DFT results

## ZrNb$_2$N(1 0 0) surface in P4/nmm, No. 129, t$_{film}$ = 6.6 Å
PBEsol results
surface energy: 2.62 J/m²

## LaIrAl(10-10) surface in P-62m, No. 189, t$_{film}$ = 6.1 Å
r2SCAN results
surface energy: 1.14 J/m²

## Y3C2 in P-3m1, (11-20) surface, 7.2 Å film
SG4 results
remark: doubtful: it includes the strain energy of another functional's geometry
surface energy: 1.48 J/m²

## Zr$_3$Nb$_2$N$_5$(1 0 0) surface in C2/m, No. 12, t$_{film}$ = 13.8 Å
r2SCAN+SOC results
surface energy: 2.54 J/m²

## CdZnO$_2$(1 1 0) surface in Cmc2$_1$, No. 36, t$_{film}$ = 9.1 Å
r2SCAN+D3(BJ) results
remark: doubtful: the cells may differ in a second way, such as a distortion that only some of them made, so their differences needn't come from the stated change
surface energy: 1.24 J/m²

## GaAl4PSb4 in Imm2, (100) surface, 8.5 Å film
LDA results
remark: doubtful: it includes the strain energy of another functional's geometry
surface energy: 0.69 J/m²

## CsHgFCl2 in P21/m, (010) surface, 11.2 Å film
optB88-vdW results
remark: doubtful: it includes the strain energy of another functional's geometry
surface energy: 0.28 J/m²

## La2AsTe in R-3m, (10-10) surface, 11.4 Å film
PET-OMAD-S (machine-learned potential) results
surface energy: 0.91 J/m²

## Mn$_4$RhCo$_3$(1 0 0) surface in I4/mmm, No. 139, t$_{film}$ = 10.1 Å
PBEsol results
surface energy: 2.63 J/m²

## V$_8$Co(1 1 0) surface in I4/mmm, No. 139, t$_{film}$ = 6.2 Å
PBEsol results
surface energy: 3.07 J/m²

## Hf5In2 in C2/m, (100) surface, 18.9 Å film
HSE12s results
remark: doubtful: it includes the strain energy of another functional's geometry
surface energy: 2.01 J/m²

## Mg$_3$ZrPt$_2$(1 1 0) surface in Pmc2$_1$, No. 26, t$_{film}$ = 7.4 Å
PBEsol results
surface energy: 1.49 J/m²

## BaCrS$_3$(10-10) surface in P6$_3$/mmc, No. 194, t$_{film}$ = 5.7 Å
r2SCAN results
remark: doubtful: it includes the strain energy of another functional's geometry
surface energy: 0.30 J/m²

## SrYO(0 0 1) surface in C2/m, No. 12, t$_{film}$ = 7.8 Å
PBEsol results
surface energy: 0.64 J/m²

## Pd2In3 in P-3m1, (11-20) surface, 9.1 Å film
MACE-MPA-0 (machine-learned potential) results
surface energy: 0.71 J/m²

## Ga$_2$Al$_3$As$_3$Sb$_2$(1 0 0) surface in Imm2, No. 44, t$_{film}$ = 4.1 Å
r2SCAN+SOC results
remark: doubtful: it includes the strain energy of another functional's geometry
surface energy: 0.57 J/m²

## La2Fe2Al2C in C2/m, (010) surface, 6.3 Å film
r2SCAN results
surface energy: 1.70 J/m²

## Ba2ZnNAs in P21/m, (010) surface, 6.2 Å film
BEEF-vdW results
remark: doubtful: it includes the strain energy of another functional's geometry
surface energy: 0.81 J/m²

## Pb2Sn2SSe3 in P4mm, (110) surface, 14.9 Å film
PET-OMat-S (machine-learned potential) results
surface energy: 0.14 J/m²

## Fe3Sn in Pm-3m, (111) surface, 8.6 Å film
r2SCAN results
surface energy: 1.34 J/m²

## Mg7In2 in P-31m, (10-11) surface, 8.1 Å film
WC results
surface energy: 0.78 J/m²

## LaZnAl(1 1 0) surface in C2/m, No. 12, t$_{film}$ = 11.8 Å
PET-OMat-S (machine-learned potential) results
surface energy: 1.18 J/m²

## LaAu4AgGa2 in R-3m, (11-20) surface, 11.1 Å film
HSEsol results
remark: doubtful: it includes the strain energy of another functional's geometry
surface energy: 1.00 J/m²

## Ti$_2$Nb(0 0 1) surface in I4/mmm, No. 139, t$_{film}$ = 8.7 Å
r2SCAN+SOC results
surface energy: 1.68 J/m²